Computed values

| compound | symmetry | case | theory | remark | Rh-rich equilibrium activation enthalpy of diffusion via V_Rh, with its most stable site as the zero of energy [eV] | equilibrium activation energy for diffusion by the Rh vacancy mechanism, relative to its most stable site (Al-rich limit) [eV] |
|---|---|---|---|---|---|---|
| rhodium aluminide | Pm-3m, cubic | solute In atoms, chemical potentials bounded by the elemental phases or spontaneous vacancy formation, competing compounds not considered | PBEsol on r2SCAN geometries | the same calculation in r2SCAN missed its lab check; may not be converged with the cell's size; this route is in doubt | 9.67 | 3.87 |